Simulation summary

Crystal, Space group, System, Theory, Remark, Result
Te-I, -, Ti interstitial, r2SCAN+rVV10, the spin is unsure; a lower state may be missing; this charge state isn't settled, Ti local moment for q = +3 (PAW sphere) 0.64 Bohr magnetons; Ti local moment for q = +1 (PAW sphere) 0.67 Bohr magnetons
ScAl7N8, Cm, "interstitial Ti, an ordered alloy", r2SCAN, the spin is unsure; a lower state may be missing, Ti local moment for q = +3 (PAW sphere) 0.80 Bohr magnetons; Ti local moment for q = +2 (PAW sphere) 1.43 Bohr magnetons; Ti local moment for q = +1 (PAW sphere) 1.85 Bohr magnetons; Ti local moment for q = -1 (PAW sphere) 0.49 Bohr magnetons; Ti local moment for q = -3 (PAW sphere) 0.28 Bohr magnetons
hexagonal La₂O₃, "P-3m1, No. 164", Ti interstitial, r2SCAN, the spin is unsure; a lower state may be missing; this charge state isn't settled, Ti local moment for q = +2 (PAW sphere) 1.45 Bohr magnetons; Ti local moment for q = +1 (PAW sphere) 1.92 Bohr magnetons
monoclinic As₂Se₃, "P2₁/c, No. 14", Ti interstitial, r2SCAN+rVV10, the spin is unsure; a lower state may be missing, Ti local moment for q = +2 (PAW sphere) 1.36 Bohr magnetons